First-principles data

formula & space group & method & remark & result \\
\hline
FePt & I4₁/amd, tetragonal & DFT-r2SCAN & - & unscreened plasma energy of free electrons 5.83 eV; least unscreened plasma energy over polarisations 5.72 eV; sunlight absorbed by an opaque piece 37 %; daylight through a 10 nm film 20 %; width of hyperbolic range 0.00 eV; mean interband ε2 from 800 to 2500 nm 37 \\
SrCu₂Al₅ & Immm, orthorhombic & DFT-r2SCAN & metallic, and in good metals electrons carry most of the heat & bulk over shear modulus 1.31; longitudinal sound speed 6.39 km/s; transverse sound speed 3.93 km/s; mean sound speed 4.34 km/s; Debye temperature 494 K; minimum lattice thermal conductivity 1.2 W/(m K) \\